Calculated properties

crystal, space group, theory, result
Sr2LuWO6, "C2/m, no. 12", r2SCAN+U, Neel temperature 26 K; mean-field transition temperature TMF 60 K; paramagnetic Curie–Weiss temperature -62 K; bandwidth of the spin-wave dispersion 32 meV; fastest spin-wave speed 22 km/s; velocity of the slowest spin waves 1.2 km/s
La2NiO3F2, Cccm, r2SCAN, Neel temperature 189 K; mean-field transition temperature TMF 382 K; paramagnetic Curie–Weiss temperature -362 K
Fr2KCrH6, "Fm-3m, no. 225", r2SCAN, Neel temperature 0.74 K; mean-field transition temperature TMF 1.3 K; paramagnetic Curie–Weiss temperature -4.3 K; bandwidth of the spin-wave dispersion 0.48 meV
Rb2AgBrCl3, Amm2, r2SCAN+rVV10, Neel temperature 68 K; mean-field transition temperature TMF 112 K; paramagnetic Curie–Weiss temperature -112 K; bandwidth of the spin-wave dispersion 59 meV; fastest spin-wave speed 47 km/s; velocity of the slowest spin waves 7.9 km/s